Computed values

formula	symmetry	case	functional	remark	highest zone-center phonon frequency [cm-1]
Br1 Cl2 I1	P-1, triclinic	-	r2SCAN+D3(BJ)	without LO-TO splitting	307
ordered In0.5Al0.5Te	C2/m, monoclinic	-	r²SCAN	without LO-TO splitting	355
Cu2 Pd1	C2/m, monoclinic	-	EAM (force field)	without LO-TO splitting	246
Ag2 Au1 Ba1 Pt1	I4mm, tetragonal	-	PBEsol	without LO-TO splitting	158
Na2MnSnCl6	R3	-	PET-OMat-S (machine-learned potential)	without LO-TO splitting	237
Cr3 Hf2 Pt1	R-3m, rhombohedral	-	r²SCAN	without LO-TO splitting	315
Ni5Al	Cmmm	-3% uniaxial strain along [001]	EAM (force field)	without LO-TO splitting	365
Cd3 Ge1 N1	Pm-3m, cubic	-	HSE06	without LO-TO splitting	381
Y2SiMoO8	I-4	-	r2SCAN+D3(BJ)-ATM	without LO-TO splitting	899
CoNi3Ga4Ge4	I-42m	-2.4% uniaxial strain along [110]	PET-OMat-S (machine-learned potential)	without LO-TO splitting	259
Hf1 Ta1 V1	Imma, orthorhombic	-	PET-MAD-S 1.6 (machine-learned potential)	without LO-TO splitting	243
In4P3Sb	Amm2	+0.75% biaxial strain in the (100) plane	r²SCAN	without LO-TO splitting	303